Within AMSET without the carriers' screening of phonons (r2SCAN's bands fitted to HSE06's, with spin-orbit coupling), CaSb2Te4 (space group R-3m, #166) is found to have a Fröhlich scattering fraction for electrons in the impurity-free crystal at 600 K of 96 %, a ratio of the maximum n-type power factor along the best axis to the worst-axis power factor at the same carrier concentration (AMSET, 600 K) of 9.3, an n-type PF_max at 600 K (AMSET, best axis) of 5.9 μW/(cm K²), a σ (AMSET, ne = 10¹⁹ cm⁻³, T = 600 K) of 87 S/cm and a μe (n = 10¹⁹ cm⁻³, 600 K, AMSET) of 54 cm²/(V s).
Within AMSET without the carriers' screening of phonons (r2SCAN's bands fitted to HSE06's, with spin-orbit coupling), In2GaAlSiTe4 (space group P-3m1, #164) is found to have a Fröhlich scattering fraction for electrons in the impurity-free crystal at 600 K of 84 %, a ratio of the maximum n-type power factor along the best axis to the worst-axis power factor at the same carrier concentration (AMSET, 600 K) of 91.9, an n-type PF_max at 600 K (AMSET, best axis) of 33.2 μW/(cm K²), a σ (AMSET, ne = 10¹⁹ cm⁻³, T = 600 K) of 92 S/cm and a μe (n = 10¹⁹ cm⁻³, 600 K, AMSET) of 57 cm²/(V s).
zinc-blende GaSb (space group F-43m) (temperature: 600, bands: hse06, carriers: electrons, doping: 19) was studied in AMSET without the carriers' screening of phonons (r2SCAN's bands fitted to HSE06's, with spin-orbit coupling), where its Fröhlich scattering fraction for electrons in the impurity-free crystal at 600 K equals 73 %, its Fröhlich scattering rate for electrons in the pristine material at 600 K equals 4.1 per ps and its Seebeck coefficient calculated with AMSET at 600 K and an electron concentration of 10¹⁹ cm⁻³ equals -172 μV K⁻¹.
Ba2YAg5S6 (space group C2/m, #12) was studied in AMSET without the carriers' screening of phonons (r2SCAN's bands fitted to HSE06's, with spin-orbit coupling), where its Fröhlich scattering fraction for electrons in the impurity-free crystal at 600 K equals 99 %, its ratio of the maximum n-type power factor along the best axis to the worst-axis power factor at the same carrier concentration (AMSET, 600 K) equals 6.0, its n-type PF_max at 600 K (AMSET, best axis) equals 8.6 μW/(cm K²), its σ (AMSET, ne = 10¹⁹ cm⁻³, T = 600 K) equals 14 S/cm and its μe (n = 10¹⁹ cm⁻³, 600 K, AMSET) equals 8 cm²/(V s).
Within AMSET without the carriers' screening of phonons (r2SCAN's bands fitted to HSE06's, with spin-orbit coupling), CuAuSiTe3 (space group Cc, #9) (temperature: 600, bands: hse06, carriers: electrons, doping: 19) is found to have a Fröhlich scattering fraction for electrons in the impurity-free crystal at 600 K of 71 %, a Fröhlich scattering rate for electrons in the pristine material at 600 K of 33.0 per ps and a Seebeck coefficient calculated with AMSET at 600 K and an electron concentration of 10¹⁹ cm⁻³ of -316 μV K⁻¹.
anduoite (RuAs2) was studied in AMSET without the carriers' screening of phonons (r2SCAN's bands fitted to HSE06's, with spin-orbit coupling), where its Fröhlich scattering fraction for electrons in the impurity-free crystal at 600 K equals 96 %, its ratio of the maximum n-type power factor along the best axis to the worst-axis power factor at the same carrier concentration (AMSET, 600 K) equals 2.5, its n-type PF_max at 600 K (AMSET, best axis) equals 37.0 μW/(cm K²), its σ (AMSET, ne = 10¹⁹ cm⁻³, T = 600 K) equals 68 S/cm and its μe (n = 10¹⁹ cm⁻³, 600 K, AMSET) equals 42 cm²/(V s).
RhPTe (space group P213) (temperature: 600, bands: hse06, carriers: electrons, doping: 21) was studied in AMSET (r2SCAN's bands fitted to HSE06's, with spin-orbit coupling), where its Fröhlich scattering fraction for electrons in the impurity-free crystal at 600 K equals 85 %, its Fröhlich scattering rate for electrons in the pristine material at 600 K equals 29.0 per ps and its thermopower from AMSET at 600 K for electron doping of 10²¹ cm⁻³ equals -179 μV K⁻¹.
Within AMSET without the carriers' screening of phonons (r2SCAN's bands fitted to HSE06's, with spin-orbit coupling), Mg2HgCdSe4 (space group I-42m) is found to have a Fröhlich scattering fraction for electrons in the impurity-free crystal at 600 K of 97 %, a ratio of the maximum n-type power factor along the best axis to the worst-axis power factor at the same carrier concentration (AMSET, 600 K) of 1.2, an n-type PF_max at 600 K (AMSET, best axis) of 3.0 μW/(cm K²), a σ (AMSET, ne = 10¹⁹ cm⁻³, T = 600 K) of 95 S/cm and a μe (n = 10¹⁹ cm⁻³, 600 K, AMSET) of 59 cm²/(V s).
In3AsS3 (space group Cm, #8) was studied in AMSET without the carriers' screening of phonons (r2SCAN's bands fitted to HSE06's, with spin-orbit coupling), where its Fröhlich scattering fraction for electrons in the impurity-free crystal at 600 K equals 98 %, its ratio of the maximum n-type power factor along the best axis to the worst-axis power factor at the same carrier concentration (AMSET, 600 K) equals 1.6, its n-type PF_max at 600 K (AMSET, best axis) equals 3.4 μW/(cm K²), its σ (AMSET, ne = 10¹⁹ cm⁻³, T = 600 K) equals 91 S/cm and its μe (n = 10¹⁹ cm⁻³, 600 K, AMSET) equals 57 cm²/(V s).
ordered Sn0.5Ge0.5S (space group Cmcm, #63) was studied in AMSET without the carriers' screening of phonons (r2SCAN's bands fitted to HSE06's, with spin-orbit coupling), where its Fröhlich scattering fraction for electrons in the impurity-free crystal at 600 K equals 94 %, its ratio of the maximum n-type power factor along the best axis to the worst-axis power factor at the same carrier concentration (AMSET, 600 K) equals 5.5, its n-type PF_max at 600 K (AMSET, best axis) equals 17.1 μW/(cm K²), its σ (AMSET, ne = 10¹⁹ cm⁻³, T = 600 K) equals 35 S/cm and its μe (n = 10¹⁹ cm⁻³, 600 K, AMSET) equals 22 cm²/(V s).
Within AMSET without the carriers' screening of phonons (r2SCAN's bands fitted to HSE06's, with spin-orbit coupling), Pb7Bi4Se13 (space group C2/m) is found to have a Fröhlich scattering fraction for electrons in the impurity-free crystal at 600 K of 93 %, an n-type PF_max at 600 K (AMSET, best axis) of 6.4 μW/(cm K²), a σ (AMSET, ne = 10¹⁹ cm⁻³, T = 600 K) of 103 S/cm and a μe (n = 10¹⁹ cm⁻³, 600 K, AMSET) of 64 cm²/(V s).
SrPt4As6 (space group C2/c) was studied in AMSET without the carriers' screening of phonons (r2SCAN's bands fitted to HSE06's, with spin-orbit coupling), where its Fröhlich scattering fraction for electrons in the impurity-free crystal at 600 K equals 96 %, its ratio of the maximum n-type power factor along the best axis to the worst-axis power factor at the same carrier concentration (AMSET, 600 K) equals 1.9, its n-type PF_max at 600 K (AMSET, best axis) equals 69.2 μW/(cm K²), its σ (AMSET, ne = 10¹⁹ cm⁻³, T = 600 K) equals 275 S/cm and its μe (n = 10¹⁹ cm⁻³, 600 K, AMSET) equals 172 cm²/(V s).
Within AMSET without the carriers' screening of phonons (r2SCAN's bands fitted to HSE06's, with spin-orbit coupling), HgCd2SeS2 (space group Cmc2_1, #36) is found to have a Fröhlich scattering fraction for electrons in the impurity-free crystal at 600 K of 97 %, a ratio of the maximum n-type power factor along the best axis to the worst-axis power factor at the same carrier concentration (AMSET, 600 K) of 1.1, an n-type PF_max at 600 K (AMSET, best axis) of 3.4 μW/(cm K²), a σ (AMSET, ne = 10¹⁹ cm⁻³, T = 600 K) of 148 S/cm and a μe (n = 10¹⁹ cm⁻³, 600 K, AMSET) of 92 cm²/(V s).
Pb5Bi4Sn2Te13 (space group P-1, #2) (temperature: 600, bands: hse06, carriers: electrons, doping: 19) was studied in AMSET without the carriers' screening of phonons (r2SCAN's bands fitted to HSE06's, with spin-orbit coupling), where its Fröhlich scattering fraction for electrons in the impurity-free crystal at 600 K equals 92 %, its Fröhlich scattering rate for electrons in the pristine material at 600 K equals 94.6 per ps and its Seebeck coefficient calculated with AMSET at 600 K and an electron concentration of 10¹⁹ cm⁻³ equals -275 μV K⁻¹.
Within AMSET without the carriers' screening of phonons (r2SCAN's bands fitted to HSE06's, with spin-orbit coupling), ZnGa2SiSb4 (space group I-42m, #121) (temperature: 600, bands: hse06, carriers: electrons, doping: 19) is found to have a Fröhlich scattering fraction for electrons in the impurity-free crystal at 600 K of 60 %, a Fröhlich scattering rate for electrons in the pristine material at 600 K of 8.1 per ps, a σ (AMSET, ne = 10¹⁹ cm⁻³, T = 600 K) of 588 S/cm and a Seebeck coefficient calculated with AMSET at 600 K and an electron concentration of 10¹⁹ cm⁻³ of -277 μV K⁻¹.
ordered Ge0.8Si0.2Te (space group R3m, #160) (temperature: 600, bands: hse06, carriers: electrons, doping: 19) was studied in AMSET without the carriers' screening of phonons (r2SCAN's bands fitted to HSE06's, with spin-orbit coupling), where its Fröhlich scattering fraction for electrons in the impurity-free crystal at 600 K equals 73 %, its Fröhlich scattering rate for electrons in the pristine material at 600 K equals 24.5 per ps, its σ (AMSET, ne = 10¹⁹ cm⁻³, T = 600 K) equals 406 S/cm and its Seebeck coefficient calculated with AMSET at 600 K and an electron concentration of 10¹⁹ cm⁻³ equals -304 μV K⁻¹.